First-principles data

Ti2CuZn5 intermetallic (I4/mmm) by r2SCAN → μ0M 0.20 T, degree of spin polarisation at the Fermi energy 3 %
ordered TaTe1.5S0.5 (P-6m2) by r2SCAN+rVV10 → μ0M 0.11 T, degree of spin polarisation at the Fermi energy -22 %
lead europium iodide (PbEu2I6) (R-3m) by r2SCAN+rVV10 → μ0M 0.42 T
Cs3YF7 (Cm) by r2SCAN → μ0M 0.047 T
FePtCu2 intermetallic (I-4m2) by r2SCAN → μ0M 0.83 T, degree of spin polarisation at the Fermi energy -52 %
Ti5Mn2Ga intermetallic (I4/mmm) by r2SCAN → μ0M 0.35 T, degree of spin polarisation at the Fermi energy 67 %
CsSrNpBr6 (P-31c) by r2SCAN+U → μ0M 0.11 T
Y2MgRu2 intermetallic (P4/mbm) by r2SCAN → μ0M 0.032 T, degree of spin polarisation at the Fermi energy -40 %